First-principles data

B2GP-PLYP-D3(BJ)//ωB97X-D3(BJ) predicts that the gas-phase dissociative ionization e⁻ + Se(OMe)2 → Se(OMe)⁺ + OCH3 + 2 e⁻ (remark: not checked against measurements) has a thermochemical threshold energy at 0 K of 11.05 eV.
r2SCAN with half a core hole gives an O atom (neighbours Ga at 1.84 Å (which has 4 O), Ga at 1.87 Å (4 O), Zn at 1.97 Å (4 O)) in a-InGaZnO4 (cooling rate 3 K/ps) (defect-free, quenched sample 4, 1 eV broadening, energy scale calibrated to ZnO's measured peak) (remark: such values missed their lab check; a learned potential made the glass) an onset of the O K-edge absorption (where the cross-section reaches 0.25 Mb) of 532.63 eV, a centroid of the O K-edge absorption (over 528 to 548 eV) of 539.02 eV, a peak energy of the O K-edge absorption (1st of 2 peaks) of 535.7 eV and a peak energy of the O K-edge absorption (2nd of 2 peaks) of 542.9 eV.
B3LYP-D4/C-PCM gives the second transition state in the aqueous oxidation of the Si-Si bond of Si(SiH3)(OH)F-SiH3 (a cluster model of silicon) by H2O2 (3 further explicit waters, etchant at 1 mol/L, multistep oxidation; at this point: Si-O forms, Si-Si breaks, O-O breaks and H transfer) a Si-Si distance (bond to the leaving group) of 2.447 Å and a magnitude of the imaginary frequency of 496 cm-1.
optB88-vdW//r2SCAN+rVV10 gives tricarbonyl(trimethylenemethane)ruthenium adsorbed on a full inhibitor layer of acetylacetone (enol) (bound by Hacac + OH* → C5H7O2* + H2O; 2.0 per nm²) on amorphous TiO2 with 4.1 OH per nm² (1.46 nm² cell) (remark: not checked against measurements; one patch of a glass that a learned potential made) a molecular adsorption energy (negative if bound) of -1.04 eV.
DD-PBE0 on HSE06 geometries predicts that Sc substituting for Si (Sc_Si) in low quartz (O2Si) (charge 0, spin 1/2, about C1 symmetry, nucleus: Si with 4 O at 1.60 to 1.63 Å, 4.17 Å from the atom with the most spin) (remark: HSE06, which gave the structure, may spread the hole too far; the isotropic part lacks core polarization) has an isotropic ²⁹Si hyperfine coupling a of 0.80 MHz and an axial ²⁹Si hyperfine coupling b (A∥ = a + 2b) of -0.17 MHz.
RPBE on rescaled r2SCAN geometries gives a self-supporting film (orientation (100), thickness 1.07 nm) of Cu (Fm-3m) (6 atomic layers, 300 K, current along [001]) (remark: not checked against measurements) a ballistic conductance per width (Fermi level shifted by -0.2 eV) of 13.5 G₀/nm, a ballistic conductance per width (Fermi level shifted by -0.1 eV) of 13.5 G₀/nm, a ballistic conductance per width (Fermi level shifted by +0.1 eV) of 14.2 G₀/nm and a ballistic conductance per width (Fermi level shifted by +0.2 eV) of 14.5 G₀/nm.
DD-r2SCAN gives an O vacancy (V_O) in α-Al2O3 (net spin 0 μB at charge 0 and 1 μB at charge -1) (remark: one charge is never the lowest (negative U)) a mass-weighted displacement ΔQ between the charge states (0/-1) of 3.25 amu^½ Å and a largest displacement of an atom between the charge states (0/-1) of 0.49 Å.
a collision-limit estimate on ωB97M(2)//PBE0-D3(BJ) with Lindemann falloff predicts that the gas-phase reaction SiF3N(CH3)2 → SiF3N(CH2)(CH3) + H (remark: not checked against measurements) has a log10 of an upper bound on the rate constant in s⁻¹ (300 °C, in 100 Pa of N2) of -18.4.